DFT results

ordered Cd0.5Hg0.25Zn0.25S [P3m1]
functional: LDA
average volume per atom: 22.8 A^3/atom

ordered Fe4CoSn0.5Ge0.5 [I4/mmm]
functional: PET-OMat-S (machine-learned potential)
elastic constant C44: 77.82 GPa
ν_H: 0.276
polycrystalline longitudinal sound velocity: 4.884 km/s
isotropic aggregate V_S: 2.719 km/s
Θ_D (elastic): 390.3 K

Cd4S3Se [Amm2]
functional: Stillinger-Weber (force field)
average volume per atom: 25.5 A^3/atom

beryllium mercury sulfide (BeHg3S4) [I-42m]
functional: r²SCAN
enthalpy of formation: -0.46 eV/atom

cesium gold arsenide (Cs2AuAs) [Cmcm]
functional: HISS+SOC
theoretical direct band gap: 1.635 eV

SrLaZn2Sb2 [P-3m1], on the lattice of SrLaCu2Sb2
functional: PBEsol
phonon resistivity ρ_ph perpendicular to c at T = 300 K: 57.77 μΩ cm
ρ_c (phonon-limited, 300 K): 65.52 μΩ cm
λ: 0.545
mean free path of electrons at 300 K: 3.657 nm

Ge2InTe3 [P-3m1]
functional: PBEsol
min. optical phonon freq. at Γ (imag. as negative): 52.15 cm^-1
phonon resistivity ρ_ph perpendicular to c at T = 300 K: 54.71 μΩ cm
ρ_c (phonon-limited, 300 K): 46.38 μΩ cm
λ: 0.807
mean free path of electrons at 300 K: 4.263 nm

F2Fe2OPb2S2 [I4/mmm], -3% biaxial strain in the (001) plane, other dimensions held
functional: LDA
electronic density of states near the Fermi level (within about 0.2 eV): 0.639 states/eV per atom
near-E_F spin polarization: -29.51 %
maximum spin magnetic moment on a single atom: 2.803 μ_B